Calculated properties

titanium-doped R3m InGaZnO4 with a dopant concentration of 3.1×10²¹ cm⁻³ (25% of the zinc sites), crystal with Ga and Zn in separate layers, periodic array of neutral dopants, at the undoped r2SCAN lattice, site symmetry m, no spin-orbit coupling; r²SCAN (remark: not checked against measurements; another form is close in energy, and other methods may prefer it; the valence band edge is ill-defined); band center of the lowest majority-spin Ti d-derived CB state above the valence-band maximum: 3.21 eV; low-energy edge of the first majority-spin titanium d level in the conduction band, referenced to the valence band top: 3.06 eV; maximum energy of the lowest majority-spin Ti d-like conduction-band resonance above E_VBM: 3.31 eV; fractional occupation of the lowest-energy majority-spin Ti d level in the CB: 100 %; Ti contribution to the lowest Ti d level in the conduction band, majority-spin channel: 82 %
titanium-doped Ga2O3 in the α (R-3c) phase (Ti on 3.12% of Ga sites, 1.3×10²¹ Ti atoms per cm³), periodic array of neutral dopants, at the undoped r2SCAN lattice, site symmetry 1, no spin-orbit coupling; HSE06 on r²SCAN geometries (remark: not checked against measurements; another form is close in energy, and other methods may prefer it); band center of the lowest majority-spin Ti d-derived CB state above the valence-band maximum: 6.44 eV; low-energy edge of the first majority-spin titanium d level in the conduction band, referenced to the valence band top: 6.38 eV; maximum energy of the lowest majority-spin Ti d-like conduction-band resonance above E_VBM: 6.50 eV; fractional occupation of the lowest-energy majority-spin Ti d level in the CB: 0.0 %; Ti contribution to the lowest Ti d level in the conduction band, majority-spin channel: 81 %